{"compound": "trigonal SiTe₂ (silicon ditelluride)", "space_group": "P3̄m1, no. 164", "method": "DFT-LDA", "formation energy [eV per atom]": 0.03}
{"compound": "triclinic K₄U₅O₂₁Te₂", "space_group": "P1̄, no. 2", "method": "r²SCAN", "formation energy [eV per atom]": -2.74}
{"compound": "hexagonal Al₃AuTa₂", "space_group": "P6₃/mmc, no. 194", "method": "GGA-PBEsol", "formation energy [eV per atom]": -0.38}
{"compound": "chromatite (calcium chromate(VI))", "method": "HSE", "formation energy [eV per atom]": -2.19, "experiment": "formation enthalpy = -1379 kJ/mol, or -2.382 eV/atom (tetragonal)"}